We ran DFT-r2SCAN on Mn1 Pd8 (space group No. 139) (AFM stacking of FM (101) layers) and found that its net moment is 0.00 μB/atom.

We ran rSCAN on hexagonal epsilon-NbN (1.5 GPa, relaxed from P63/mmc) and found that its density of states within about 0.2 eV of the Fermi level is 0.556 states/eV per atom.

We ran MS0 on Cd1 Mg7 S6 Se2 (space group No. 156) (+3% isotropic strain within the (0001) plane) and found that its mean electron mass is 0.33 m_e.

We ran LDA+U on F6 In2 V1 (space group No. 12) (spin-polarized, FM) and found that its largest spin moment on one atom is 1.029 μB.

When In2Pb3S3Te3 (space group R3m) is calculated with r2SCAN+rVV10, the density of states within about 0.4 eV of the Fermi level is 0.257 states/eV per atom.

When Ni3 Sn4 (space group No. 12) (uniaxially strained by -1.2% along [100]) is calculated with r2SCAN+rVV10, the calculated band gap is 0.00 eV. When unstrained Ni3 Sn4 (C2/m) is measured, the band gap is 0 eV (metallic, no gap).

When Cu1 Ga2 Te4 (space group No. 121) (Fmm2 symmetry before geometry optimization) is calculated with rMS-RPBEl, the density of states within about 0.2 eV of the Fermi level is 0.493 states/eV per atom.

When Bi5 Hg2 In1 (space group No. 8) is calculated with PET-OMat-S (machine-learned potential) (remark: doubtful: it relaxed to a cell whose proportions differ from the given one's by over 8%), the shear modulus (Hill average) is 5.97 GPa, the Young's modulus (Hill average) is 16.81 GPa, the Poisson's ratio (Hill average) is 0.407, the longitudinal speed of sound in a polycrystal is 1.933 km/s, the transverse speed of sound in a polycrystal is 0.765 km/s and the elastic Debye temperature is 81.51 K.

We ran DFT-r2SCAN on N4 Ru2 V1 W1 (space group No. 156) and found that its density of states within about 0.2 eV of the Fermi level is 0.683 states/eV per atom.

We ran DFT-PBEsol on Ta3SnSi (space group Cmmm) and found that its volume is 17.3 Å³/atom.

We ran DFT-PBEsol on La4 P2 Sb1 Te1 (space group No. 10) and found that its volume is 29.7 Å³/atom.

We ran DFT-PBEsol on NaClF (space group I4/mmm) (+0.8% biaxial strain in the (110) plane) and found that its calculated smallest direct gap is 2.082 eV.

We ran DFT (LDA) on Br3 Cl2 Ge1 I1 Rb2 (space group No. 8) (ordering with Cm symmetry, 60% of pairs unlike) and found that its calculated band gap is 0.55 eV.

We ran DFT-r2SCAN on Hg1 S3 Te1 Zn3 (space group No. 160) (-1.6% isotropic strain within the (0001) plane) and found that its lattice constant a is 3.917 Å, its lattice constant c is 40.71 Å, its density is 5.714 g/cm³, its mean distance to the nearest neighbour is 2.402 Å, its shortest distance from Zn to its first shell of neighbours is 2.333 Å and its longest distance from Zn to its first shell of neighbours is 2.638 Å.

When C2 S1 Sn1 Ta4 (space group No. 187) is calculated with PET-MAD-S 1.6 (machine-learned potential) (remark: without LO-TO splitting), the top optical phonon is 614 cm-1.

When PdSiSe3 (space group C2/m) (+1% uniaxial strain along [100]) is calculated with r2SCAN+rVV10, the lattice constant a is 14.77 Å, the lattice constant b is 3.581 Å, the lattice constant c is 9.455 Å, the density is 5.129 g/cm³, the mean distance to the nearest neighbour is 2.323 Å and the shortest distance from Si to its first shell of neighbours is 2.286 Å.